Calculated properties

Crystal; Symmetry; Case; Method; Remark; Binding-energy shift of the N 1s photoemission peak from its position in the defect-free material [eV]; Initial-state term of ΔE_B(N 1s) (defective minus perfect crystal) [eV]; Final-state contribution to the N 1s core-level shift relative to the perfect crystal [eV]
wurtzite GaN; No. 186; complex formed by a native gallium interstitial and arsenic at the nitrogen position (Ga_i–As_N), charge +3, atom: N with 5 Ga at 1.98 to 2.11 Å, 2.0 Å from the defect; r2SCAN ΔSCF; such values missed their lab check; 1.75; 1.99; -0.24